First-principles data

* Al2Fe2IrMn2Ni in No. 115: r²SCAN V/N 12.5 A^3/atom
* Sb2Te3 in No. 12: r²SCAN+rVV10 antimony 5s occupation number per atom 1.9, band center ε_5s − E_VBM of occupied Sb states -9.11 eV, antimony 5p occupation number per atom 2.8, tellurium 5s occupation number per atom 1.9, band center ε_5s − E_VBM of occupied Te states -11.18 eV, tellurium 5p occupation number per atom 4.2